Simulation summary

HSE06 gives MgLa14Bi (P4/mmm) a density of states within about 0.4 eV of the Fermi level of 1.112 states/eV per atom.
r2SCAN+D3(BJ) predicts that an I dopant on a Te site (site 3 of 4) in HfSnTe₄ (No. 156) (1/16 substitution) has a density of states within about 0.4 eV of the Fermi level of 0.329 states/eV per atom.
r2SCAN+rVV10 gives Y₈SnSb₃Te₄ (No. 166) a density of states within about 0.4 eV of the Fermi level of 0.341 states/eV per atom.
HSE06 gives a Ru dopant on a Rh site (next to 6 Rh and 6 Sn) in Rh₅Sn₃ (No. 65) (1/20 substitution) a density of states within about 0.4 eV of the Fermi level of 0.359 states/eV per atom.
PBEsol gives Al (No. 157) (remark: doubtful) a density of states within about 0.4 eV of the Fermi level of 0.458 states/eV per atom.
r2SCAN+rVV10 predicts that Mn substituting for Ti (14-fold site) in Ti3Co4Zn (R-3m) (1 in 12) has a density of states within about 0.4 eV of the Fermi level of 0.443 states/eV per atom, a spin polarisation near the Fermi level of 42.05 %, a net spin moment of the cell of 11.08 μB and a largest spin moment on one atom of 3.376 μB.
r2SCAN predicts that IrCo2Al3 (P4/mmm) has a density of states within about 0.4 eV of the Fermi level of 0.283 states/eV per atom, a spin polarisation near the Fermi level of 41.60 % and a largest spin moment on one atom of 0.349 μB.
r2SCAN gives an Al dopant on a Co site in full-Heusler Co₂FeSi (1/16 substitution) a density of states within about 0.4 eV of the Fermi level of 0.463 states/eV per atom, a spin polarisation near the Fermi level of -40.01 %, a net spin moment of the cell of 46.43 μB and a largest spin moment on one atom of 3.115 μB.
PBEsol predicts that a Ti dopant on a Hf site in Hf₃N (No. 167) (1/24 substitution) has a density of states within about 0.4 eV of the Fermi level of 0.661 states/eV per atom.
LDA predicts that a neutral Mo vacancy (next to 6 C) in NbMo₃C₂N₂ (No. 187) (cell size N_atoms = 32) has a density of states within about 0.4 eV of the Fermi level of 0.377 states/eV per atom.
PBEsol gives a Li dopant on a Mg site in CaMgAg₄ (No. 216) (1/4 substitution) a density of states within about 0.4 eV of the Fermi level of 0.464 states/eV per atom.
r2SCAN gives a neutral Ge-on-Si antisite (site 8 of 8) in Si2CGe (Cm) (48-atom cell) a density of states within about 0.4 eV of the Fermi level of 0.147 states/eV per atom.
r2SCAN gives a neutral Fe vacancy (next to 11 Fe and 3 Rh) in Fe₇Rh (No. 166) (cell size N_atoms = 32) a density of states within about 0.4 eV of the Fermi level of 0.641 states/eV per atom, a spin polarisation near the Fermi level of -53.34 %, a net spin moment of the cell of 78.47 μB and a largest spin moment on one atom of 3.048 μB.
r2SCAN+rVV10 gives a neutral Fe vacancy in Ba₃Fe₂O₅Te (No. 123) (cell size N_atoms = 33) (remark: not the ground state) a density of states within about 0.4 eV of the Fermi level of 0.221 states/eV per atom, a spin polarisation near the Fermi level of -14.38 %, a net spin moment of the cell of 23.39 μB and a largest spin moment on one atom of 3.839 μB.
PBEsol predicts that Ca₂Cu₃Zn (No. 194) has a density of states within about 0.4 eV of the Fermi level of 0.548 states/eV per atom, a shear modulus (Hill average) of 32.58 GPa, a Young's modulus (Hill average) of 84.30 GPa, an elastic constant C11 of 112.4 GPa, an elastic constant C12 of 42.62 GPa and an elastic constant C13 of 45.31 GPa.
PBEsol gives a Mn dopant on a Ti site in Ti₂VAu (No. 131) (1/16 substitution) a density of states within about 0.4 eV of the Fermi level of 1.068 states/eV per atom, a spin polarisation near the Fermi level of -0.50 %, a net spin moment of the cell of 0.944 μB and a largest spin moment on one atom of 1.626 μB.
r2SCAN+SOC gives an As dopant on a P site (8-fold site) in MgY₂Rh₄P₃ (No. 21) (1/9 substitution) a density of states within about 0.4 eV of the Fermi level of 0.410 states/eV per atom.
r2SCAN predicts that Ca2Mg10Al3Ga (C2) (remark: doubtful: it relaxed to a cell whose proportions differ from the given one's by over 8%) has a density of states within about 0.4 eV of the Fermi level of 0.350 states/eV per atom and an energy of mixing from CaMg5Ga2 and CaMg5Al2 in the Immm structure of 7.025 meV/atom.
r2SCAN+SOC predicts that a Bi dopant on a Sn site (3-fold site) in Y₃Co₂Sn₃ (No. 2) (1/12 substitution) has a density of states within about 0.4 eV of the Fermi level of 0.623 states/eV per atom.
HISS gives Ti2IrRh9 (P4/mmm) a density of states within about 0.4 eV of the Fermi level of 0.493 states/eV per atom.
r2SCAN+rVV10 predicts that 1T-ZrTe₂ (No. 164) has a density of states within about 0.4 eV of the Fermi level of 0.251 states/eV per atom.
OFR2 gives Sc₃ZnO (No. 176) a density of states within about 0.4 eV of the Fermi level of 0.808 states/eV per atom.
LDA gives a neutral S vacancy (site 2 of 4) in TiMoS₂Se₂ (No. 6) (cell size N_atoms = 24) a density of states within about 0.4 eV of the Fermi level of 0.403 states/eV per atom.
PBEsol predicts that neutral antisite Ge on the Sn sublattice in SnGe₆ (No. 166) (cell size N_atoms = 42) has a density of states within about 0.4 eV of the Fermi level of 0.067 states/eV per atom.
optB88-vdW gives SnPt₂₃Al₈ (No. 123) a density of states within about 0.4 eV of the Fermi level of 0.434 states/eV per atom.
optB88-vdW gives a neutral W vacancy in V₃W (No. 123) (cell size N_atoms = 32) a density of states within about 0.4 eV of the Fermi level of 1.330 states/eV per atom.
HSE06 gives TiCoNiAl₅ (No. 107) a density of states within about 0.4 eV of the Fermi level of 0.285 states/eV per atom and an energy of mixing from TiNi2Al5 and TiCo2Al5 in the I4/mmm structure of 13.40 meV/atom.
vdW-DF2 predicts that a neutral V vacancy (site 1 of 2) in V2CGe (R3m) (28-atom cell) has a density of states within about 0.4 eV of the Fermi level of 0.609 states/eV per atom.
PBEsol gives a Li dopant on an Ag site in WPt₆Ag (No. 123) (1/4 substitution) a density of states within about 0.4 eV of the Fermi level of 0.676 states/eV per atom.
HSE06 predicts that a neutral Au vacancy (site 4 of 5) in PtAu15 (P-6m2) (32-atom cell) has a density of states within about 0.4 eV of the Fermi level of 0.260 states/eV per atom.
HISS gives WMoC (No. 164) a density of states within about 0.4 eV of the Fermi level of 0.384 states/eV per atom.
r2SCAN+SOC gives Ta substituting for Ba in trigonal BaSi2 (P-3m1) (1 in 9) a density of states within about 0.4 eV of the Fermi level of 0.398 states/eV per atom.